First-principles data

Compound & Space group & System & Method & Remark & Surface energy γ [J m⁻²] \\
\hline
(010)-oriented RhV4 surface & C2/m & film 8.3 angstroms in thickness & optB88-vdW & doubtful: it includes the strain energy of another functional's geometry & 2.73 \\
RhCu5 & P4/mmm & (110) surface, 11.0 Å film & GGA-PBEsol & - & 1.97 \\
(11-20)-oriented ordered K0.5Na0.5HgBr3 surface & R-3 & film 3.6 angstroms in thickness & r²SCAN+SOC & doubtful: it includes the strain energy of another functional's geometry & 0.09 \\
(100)-oriented PdCa2H4 surface & I4/mmm & film 5.3 angstroms in thickness & GGA-PBEsol & - & 1.11 \\
(100)-oriented Al2Pt2Ba surface & I4/mmm & film 8.5 angstroms in thickness & r²SCAN & - & 1.06 \\
(11-20)-oriented RhCsSe2 surface & P-3m1 & film 9.7 angstroms in thickness & rev-vdW-DF2 & doubtful: it includes the strain energy of another functional's geometry & 0.59 \\
(110)-oriented CuPt surface & Pmc21 & film 7.9 angstroms in thickness & r²SCAN & - & 2.00 \\
MgRhSb & F-43m & (110) surface, 10.9 Å film & HISS & doubtful: it includes the strain energy of another functional's geometry & 1.06 \\
(110)-oriented B3 AlAs surface & - & film 6.0 angstroms in thickness & PBEsol+SOC & doubtful: it includes the strain energy of another functional's geometry & 0.87 \\
(110)-oriented GaPdLa2 surface & P4/mmm & film 12.9 angstroms in thickness & HSE06 & doubtful: it includes the strain energy of another functional's geometry & 0.83 \\
FeNb2O6 & C2/m & (010) surface, 5.6 Å film & HSE06 & - & 0.92 \\
(10-11)-oriented Zr5C4 surface & R-3m & film 11.5 angstroms in thickness & HSE06 & doubtful: it includes the strain energy of another functional's geometry & 3.29 \\
(110)-oriented TaGaBaO5 surface & C2/c & film 10.7 angstroms in thickness & GGA-PBEsol & - & 0.66 \\
(100)-oriented AlGa2As3 surface & C2 & film 12.0 angstroms in thickness & HSE06 & - & 0.76 \\
(010)-oriented MoTa2N3 surface & Pmc21 & film 8.9 angstroms in thickness & GGA-PBEsol & - & 3.15 \\
(010)-oriented PtSeTe surface & P21/m & film 3.9 angstroms in thickness & r²SCAN & doubtful: it includes the strain energy of another functional's geometry & 0.64 \\